| compound | space group | method | volume [Å³/atom] |
|---|---|---|---|
| monoclinic HgZnS2O8 | Pm | SevenNet-l3i5 (machine-learned potential) | 13 |
| monoclinic Al4P3As | Cm | r2SCAN | 21 |